Computed values

An O atom (neighbours Ga at 1.81 Å (which has 4 O), Zn at 1.93 Å (4 O), Ga at 1.95 Å (4 O); 2.59 Å from the defect) at interstitial H (charge -1; as H on metal; nearest metals Ga at 1.6 Å, Zn at 2.0 Å, Zn at 2.4 Å, Ga at 3.1 Å and Zn at 3.1 Å) in amorphous InGaZnO4 (cooled at 3 K/ps) was studied in DFT (r2SCAN) (remark: not checked against measurements; a learned potential made the glass; usually not the lowest form at this charge; without the cell's charged background, about 0.2 eV higher per unit of positive charge; with the core hole its sign may differ), where its initial-state chemical shift of the O 1s binding energy from its mean in the defect-free film equals -0.40 eV and its ΔE_B(O 1s, initial state) with respect to the same site in the defect-free cell equals -0.63 eV.